Calculated properties

With r2SCAN meta-GGA, we obtain for Ga₄AlBAs₆ (space group P3m1) a cell volume per atom of 21 Å^3/atom.
With r2SCAN meta-GGA, we obtain for CdLa₃O (space group Pm3̄m) (uniaxial [110] strain of +2%, laterally clamped) (remark: doubtful) a mean density of states in a window of roughly ±0.2 eV centred on EF of 0.638 states/eV per atom.